{"formula": "Ga1 N8 Sc4 Y3", "sg": "Pmmm, orthorhombic", "case": "uniaxially strained by -1% along [100]", "xc": "DFT-PBEsol", "strain-induced change in total energy [meV atom⁻¹]": 1.278, "uniaxial tensile stress (negative in compression) [GPa]": -3.364}
{"formula": "O4 Si1 Sn1", "sg": "Pmma, orthorhombic", "xc": "GLLB-SC", "theoretical minimum direct band gap [eV]": 5.264}
{"formula": "2H-molybdenum ditelluride", "xc": "r²SCAN+rVV10", "average electron effective mass [m_e]": 0.51}
{"formula": "Ge2 S1 Te1", "sg": "P4/mmm, tetragonal", "xc": "DFT-PBE", "atomic volume [Å^3/atom]": 24.0}